Computed values

Compound & Space group & Case & Functional & Remark & Result \\
\hline
monoclinic Bi$_{3}$SbV$_{4}$O$_{16}$ & No. 3 & - & r2SCAN & doubtful: two programs disagree under PBEsol & hole mass (harmonic mean over directions) 1.360 m_e \\
Cd4STe3 & P-43m & on the lattice of Hg4STe3 & PBEsol+D3(BJ) & - & hole mass (harmonic mean over directions) 0.160 m_e \\
Cs2AgBiBr6 & Fm-3m & +2.4% biaxial strain in the (001) plane & PBEsol & - & hole mass (harmonic mean over directions) 0.325 m_e; energy relative to the unstrained cell 5.269 meV/atom; mean in-plane stress, positive in tension 0.955 GPa \\
Li5PSe & P4/mmm & - & LDA & - & hole mass (harmonic mean over directions) 0.440 m_e \\
cubic Cs$_{3}$SO$_{4}$H & No. 215 & fixed Cs$_{3}$SO$_{4}$F cell & PBEsol & - & hole mass (harmonic mean over directions) 0.487 m_e; shear modulus (Hill average) 12.03 GPa; Young's modulus (Hill average) 30.91 GPa; elastic constant C11 41.52 GPa; elastic constant C12 15.17 GPa \\
F & Fmmm & at 2 GPa & r²SCAN+rVV10 & doubtful & hole mass (harmonic mean over directions) 3.107 m_e \\
orthorhombic Ca$_{8}$Bi$_{3}$PO$_{2}$ & No. 38 & - & SG4 & - & hole mass (harmonic mean over directions) 0.218 m_e \\
orthorhombic PbSiOSe$_{2}$ & No. 19 & - & r2SCAN & - & hole mass (harmonic mean over directions) 1.005 m_e; shear modulus (Hill average) 15.74 GPa; Young's modulus (Hill average) 41.01 GPa; Poisson's ratio (Hill average) 0.303; longitudinal speed of sound in a polycrystal 3.204 km/s \\